Simulation summary

compound  space group  system  method  remark  result
orthorhombic ordered Mg$_{0.75}$Zn$_{0.25}$O  Cmmm  p-type carriers  HSE06 + spin-orbit coupling  -  Seebeck coefficient α for a doping density of 1e+18/cm³ at 300 K 870 μV/K; Seebeck coefficient α for a doping density of 1e+19/cm³ at 300 K 671 μV/K; Seebeck coefficient α for a doping density of 1e+20/cm³ at 300 K 473 μV/K; Seebeck coefficient α for a doping density of 1e+21/cm³ at 300 K 277 μV/K
monoclinic Sr$_{2}$BiScO$_{6}$  P2$_{1}$/c  p-type carriers  HSE06 + spin-orbit coupling  -  Seebeck coefficient α for a doping density of 1e+18/cm³ at 300 K 770 μV/K; Seebeck coefficient α for a doping density of 1e+19/cm³ at 300 K 572 μV/K; Seebeck coefficient α for a doping density of 1e+20/cm³ at 300 K 377 μV/K; Seebeck coefficient α for a doping density of 1e+21/cm³ at 300 K 192 μV/K
rhombohedral Bi$_{2}$ZnPdO$_{6}$  R3  electrons as charge carriers  r²SCAN + spin-orbit coupling  The undoped crystal's own electrons and holes change the coefficient by 10 μV/K or more up to 10¹⁹ per cm³ at 900 K, and the second set's often at heavier doping and lower temperature too. Those values hang on the gap, and on giving electrons and holes the same relaxation time. r2SCAN usually makes a gap too narrow. HSE06 gives these bands a gap of 1.74 eV  Seebeck coefficient α for a doping density of 1e+18/cm³ at 300 K -542 μV/K; Seebeck coefficient α for a doping density of 1e+19/cm³ at 300 K -345 μV/K; Seebeck coefficient α for a doping density of 1e+20/cm³ at 300 K -160 μV/K; Seebeck coefficient α for a doping density of 1e+21/cm³ at 300 K -44 μV/K
hexagonal strontium monoaluminate  P6$_{3}$  electrons as charge carriers  r²SCAN + spin-orbit coupling  -  Seebeck coefficient α for a doping density of 1e+18/cm³ at 300 K -386 μV/K; Seebeck coefficient α for a doping density of 1e+19/cm³ at 300 K -197 μV/K; Seebeck coefficient α for a doping density of 1e+20/cm³ at 300 K -60 μV/K
rhombohedral ordered Ba$_{0.5}$Ca$_{0.5}$Te  R-3m  p-type carriers  r²SCAN + spin-orbit coupling  -  Seebeck coefficient α for a doping density of 1e+18/cm³ at 300 K 427 μV/K; Seebeck coefficient α for a doping density of 1e+19/cm³ at 300 K 244 μV/K; Seebeck coefficient α for a doping density of 1e+20/cm³ at 300 K 104 μV/K; Seebeck coefficient α for a doping density of 1e+21/cm³ at 300 K 30 μV/K
monoclinic BiTeSe$_{3}$  P2$_{1}$/m  p-type carriers  r²SCAN + spin-orbit coupling  The undoped crystal's own electrons and holes change the coefficient by 10 μV/K or more up to 10²¹ per cm³ at 300 K, up to 10²¹ at 600 K and up to 10²¹ at 900 K, and the second set's often at heavier doping and lower temperature too. Those values, of which some even have their sign reversed, hang on the overlap, and on giving electrons and holes the same relaxation time. r2SCAN can close a real gap. HSE06 gives these bands no gap  Seebeck coefficient α for a doping density of 1e+18/cm³ at 300 K -1 μV/K; Seebeck coefficient α for a doping density of 1e+19/cm³ at 300 K -1 μV/K; Seebeck coefficient α for a doping density of 1e+20/cm³ at 300 K 0 μV/K; Seebeck coefficient α for a doping density of 1e+21/cm³ at 300 K 4 μV/K
tetragonal copper tungsten selenide  P-42m  p-type carriers  HSE06 + spin-orbit coupling  -  Seebeck coefficient α for a doping density of 1e+18/cm³ at 300 K 563 μV/K; Seebeck coefficient α for a doping density of 1e+19/cm³ at 300 K 367 μV/K; Seebeck coefficient α for a doping density of 1e+20/cm³ at 300 K 189 μV/K; Seebeck coefficient α for a doping density of 1e+21/cm³ at 300 K 72 μV/K
4H-zinc(II) selenide  P6$_{3}$mc  p-type carriers  r²SCAN + spin-orbit coupling  -  Seebeck coefficient α for a doping density of 1e+18/cm³ at 300 K 499 μV/K; Seebeck coefficient α for a doping density of 1e+19/cm³ at 300 K 306 μV/K; Seebeck coefficient α for a doping density of 1e+20/cm³ at 300 K 135 μV/K; Seebeck coefficient α for a doping density of 1e+21/cm³ at 300 K 33 μV/K